Calculated properties

TaMo (Cmmm, no. 65) by the bands' velocities (r2SCAN, with PBEsol's spin-orbit correction) => ħω_p (r2SCAN, incl. any SOC correction) 7.75 eV
TlSn2Te3 (P-3m1, no. 164), spin-orbit: if heavy by the bands' velocities (r2SCAN, with PBEsol's spin-orbit correction) => ħω_p (r2SCAN, incl. any SOC correction) 3.25 eV
ScMg2Sn (P4/mmm, no. 123) by the bands' velocities (r2SCAN, with PBEsol's spin-orbit correction) => ħω_p (r2SCAN, incl. any SOC correction) 4.58 eV
ScHf3 (P6_3/mmc, no. 194) by the bands' velocities (r2SCAN, with PBEsol's spin-orbit correction) => ħω_p (r2SCAN, incl. any SOC correction) 3.06 eV
CuSbTe (Pmn21) by the bands' velocities (r2SCAN, with PBEsol's spin-orbit correction) => ħω_p (r2SCAN, incl. any SOC correction) 3.94 eV
PdAsTe (P213) by the bands' velocities (r2SCAN, with PBEsol's spin-orbit correction) => ħω_p (r2SCAN, incl. any SOC correction) 4.01 eV
Hf2ZrSb (Cmcm) by the bands' velocities (r2SCAN, with PBEsol's spin-orbit correction) => ħω_p (r2SCAN, incl. any SOC correction) 3.55 eV
TaBeB (P-6m2, no. 187) by the bands' velocities (r2SCAN, with PBEsol's spin-orbit correction) => ħω_p (r2SCAN, incl. any SOC correction) 1.84 eV
Sc2Mg3Os (P4/mmm, no. 123) by the bands' velocities (r2SCAN, with PBEsol's spin-orbit correction) => ħω_p (r2SCAN, incl. any SOC correction) 4.75 eV
HfZr3N4 (P-3m1, no. 164), spin-orbit: if heavy by the bands' velocities (r2SCAN, with PBEsol's spin-orbit correction) => ħω_p (r2SCAN, incl. any SOC correction) 2.03 eV
YTaCo4B4 (P4/mmm, no. 123) by the bands' velocities (r2SCAN, with PBEsol's spin-orbit correction) => ħω_p (r2SCAN, incl. any SOC correction) 3.85 eV
NiIr2 (Immm, no. 71) by the bands' velocities (r2SCAN, with PBEsol's spin-orbit correction) => ħω_p (r2SCAN, incl. any SOC correction) 5.76 eV
Zr4AuIn3 (P4/mmm, no. 123) by the bands' velocities (r2SCAN, with PBEsol's spin-orbit correction) => ħω_p (r2SCAN, incl. any SOC correction) 3.91 eV
RbAu3In4 (P4/mmm) by the bands' velocities (r2SCAN, with PBEsol's spin-orbit correction) => ħω_p (r2SCAN, incl. any SOC correction) 4.96 eV
Th5C (R-3m) by the bands' velocities (r2SCAN, with PBEsol's spin-orbit correction) => ħω_p (r2SCAN, incl. any SOC correction) 4.30 eV
Sn2Se3 (P-3m1, no. 164) by the bands' velocities (r2SCAN, with PBEsol's spin-orbit correction) => ħω_p (r2SCAN, incl. any SOC correction) 2.54 eV
WRu4Ga3 (R-3m, no. 166) by the bands' velocities (r2SCAN, with PBEsol's spin-orbit correction) => ħω_p (r2SCAN, incl. any SOC correction) 3.41 eV
Ta2PtBe2 (P4/mbm, no. 127) by the bands' velocities (r2SCAN, with PBEsol's spin-orbit correction) => ħω_p (r2SCAN, incl. any SOC correction) 2.59 eV
ScIr3B (Pm-3m, no. 221) by the bands' velocities (r2SCAN, with PBEsol's spin-orbit correction) => ħω_p (r2SCAN, incl. any SOC correction) 4.01 eV
Os2Al3 (I4/mmm) by the bands' velocities (r2SCAN, with PBEsol's spin-orbit correction) => ħω_p (r2SCAN, incl. any SOC correction) 3.80 eV
Th5GeAs4 (Immm, no. 71) by the bands' velocities (r2SCAN, with PBEsol's spin-orbit correction) => ħω_p (r2SCAN, incl. any SOC correction) 4.65 eV
Hf3Pd4Si4 (Immm, no. 71) by the bands' velocities (r2SCAN, with PBEsol's spin-orbit correction) => ħω_p (r2SCAN, incl. any SOC correction) 1.78 eV
Zr6OsSb2 (P-62m, no. 189) by the bands' velocities (r2SCAN, with PBEsol's spin-orbit correction) => ħω_p (r2SCAN, incl. any SOC correction) 2.85 eV